Mo-Al compound MoAl5 (space group P6_322, #182), (10-10) surface, 8.5 Å thin film / DFT-PBEsol / density of states within about 0.2 eV of the Fermi energy 0.510 states/eV per atom